Simulation summary

At the SevenNet-l3i5 (machine-learned potential) level, CdBe3Te4 (space group P-43m, No. 215) shows a ΔE_f of -0.36 eV per atom. At the PBE+D3(BJ) level, Ta2SnS6 (space group C2/m, No. 12) shows a ΔE_f of -0.88 eV per atom. According to PBE+D3(BJ), Ca2Mg4AsBi3 (space group Cm) (remark: doubtful: it includes the strain energy of another functional's geometry) has a ΔE_f of -0.63 eV per atom. At the PET-OMat-S (machine-learned potential) level, AgCu3InBi (space group P-6m2, No. 187) shows a ΔE_f of 0.26 eV per atom. At the PET-MAD-S 1.6 (machine-learned potential) level, InAuN2 (space group R-3m, No. 166) shows a ΔE_f of 0.97 eV per atom. Measurements on ScN (Fm-3m) find a formation enthalpy of -284.5 kJ/mol, or -1.474 eV/atom (single crystal, 298 K). At the r2SCAN level, rock-salt scandium nitride shows a ΔE_f of -2.20 eV per atom. At the PBEsol level, In3AlGaSb5 (space group Cm) shows a ΔE_f of -0.09 eV per atom. At the PBE level, BAlAs2 (space group P3m1, No. 156) shows a ΔE_f of 0.00 eV per atom. At the SevenNet-0 (machine-learned potential) level, Pt8Ga2Te (space group P4/mmm) shows a ΔE_f of -0.34 eV per atom. At the PBE level, TiSi3O8 (space group R-3m, No. 166) (R3m atomic arrangement with 12% mixed pairs) shows a ΔE_f of -2.63 eV per atom. At the LDA level, WPI (space group P-6m2, No. 187) (remark: doubtful: it includes the strain energy of another functional's geometry) shows a ΔE_f of 0.13 eV per atom. At the PBE level, WReSeTe3 (space group P3m1, No. 156) (remark: doubtful: it includes the strain energy of another functional's geometry) shows a ΔE_f of 0.00 eV per atom. At the PBE level, ZnGeSn2P4 (space group I-4, No. 82) shows a ΔE_f of 0.01 eV per atom. According to r²SCAN+D3(BJ)-ATM, In3AlO6 (space group Cm) (remark: doubtful: it includes the strain energy of another functional's geometry) has a ΔE_f of -2.08 eV per atom. At the optB88-vdW level, Sn2SiC (space group R3m, No. 160) (remark: doubtful: it includes the strain energy of another functional's geometry) shows a ΔE_f of 0.58 eV per atom. At the PBE level, HfMoO5 (space group I4mm, No. 107) shows a ΔE_f of -2.43 eV per atom.